First-principles data

We ran r2SCAN meta-GGA on Ag₃GeO₄ (No. 218) and found that its enthalpy of formation is -0.76 eV/atom.